First-principles data

r²SCAN+D3(BJ) gives WRuO4 in I41md (remark: doubtful: the cell and its end members may not have kept one structure) an excess enthalpy over a mechanical mixture of P42/mnm RuO2 and P42/mnm WO2 of -173.0 meV/atom.